* C11H9F3N2O3 (space group P-1): r²SCAN+rVV10 ΔE(VB1–VB2) 0.05 eV
* SrGeS2 (space group C2/m): r²SCAN+rVV10 ΔE(VB1–VB2) 1.22 eV
* triclinic Na2LiIBr6 (space group P1, triclinic): r²SCAN+rVV10 ΔE(VB1–VB2) 0.22 eV
* monoclinic K2TiF8 (space group C2/m, monoclinic): r²SCAN ΔE(VB1–VB2) 0.01 eV
* monoclinic Cs2SiOSe2 (space group C2/m, monoclinic): r²SCAN+rVV10 ΔE(VB1–VB2) 0.00 eV
* orthorhombic YBi3V4O16 (space group C222, orthorhombic): r²SCAN ΔE(VB1–VB2) 0.05 eV
* rhombohedral CaSnF6 (space group R-3, rhombohedral): r²SCAN ΔE(VB1–VB2) 0.00 eV
* orthorhombic C7H14Cl2O3 (space group Pmn21, orthorhombic): r²SCAN+rVV10 ΔE(VB1–VB2) 0.00 eV
* rhombohedral LiBa3TaO6 (space group R-3c, rhombohedral): r²SCAN ΔE(VB1–VB2) 0.00 eV
* monoclinic Fr2Na3H5 (space group C2/m, monoclinic): r²SCAN ΔE(VB1–VB2) 0.04 eV
* tetragonal RaPaO2N (space group P4/mmm, tetragonal): r²SCAN ΔE(VB1–VB2) 0.98 eV
* monoclinic MgSnSiO5 (space group C2/c, monoclinic): r²SCAN ΔE(VB1–VB2) 0.23 eV
* trigonal Rb3Cd2SnF9 (space group P-3m1, trigonal): r²SCAN ΔE(VB1–VB2) 2.87 eV
* triclinic C18H30N12NiO8S6 (space group P-1, triclinic): r²SCAN+rVV10 ΔE(VB1–VB2) 0.01 eV
* monoclinic C18H11F (space group P21, monoclinic): r²SCAN+rVV10 ΔE(VB1–VB2) 0.00 eV
* K2NiF4-type Ca2SiO4 (space group I4/mmm): r²SCAN ΔE(VB1–VB2) 0.00 eV